Simulation summary

When the Pd-Cu-Bi compound Pd<sub>6</sub>Cu<sub>5</sub>Bi [Cmmm] is calculated with DFT (r2SCAN), the formation energy per atom is -0.15 eV per atom.